Computed values

ZrRhGe (P-62m) by r²SCAN → mean Bader effective charge QB of Zr 1.62 e, mean Bader effective charge QB of Rh -0.90 e, mean Bader effective charge QB of Ge -0.72 e
Nb6MnRh (I4/mmm) by r²SCAN → mean Bader effective charge QB of Nb 0.29 e, mean Bader effective charge QB of Mn -0.26 e, mean Bader effective charge QB of Rh -1.46 e
HgThV2O8 (I-4m2) by r²SCAN → mean Bader effective charge QB of Hg 1.28 e, mean Bader effective charge QB of Th 2.89 e, mean Bader effective charge QB of V 2.27 e, mean Bader effective charge QB of O -1.09 e
Ba6Ga2Bi (Immm) by r²SCAN → mean Bader effective charge QB of Ba 0.91 e, mean Bader effective charge QB of Ga -1.62 e, mean Bader effective charge QB of Bi -1.96 e